First-principles data

DD-PBE0 on HSE06 geometries run on beta-Si3N4 (space group P6_3/m, hexagonal), O in an interstitial position paired with a missing Si atom, charge +3, spin 1/2, about C1 symmetry, nucleus: N with 1 N at 1.35 Å and 2 Si at 1.79 to 1.89 Å, 1.35 Å from the atom with the most spin finished: ¹⁴N Fermi contact hyperfine constant = 8.26 MHz, ¹⁴N anisotropic hyperfine constant b (A∥ = a + 2b) = 13.5 MHz, C_Q(¹⁴N) = 5.06 MHz, Voronoi atomic spin population ρ = 0.239 electrons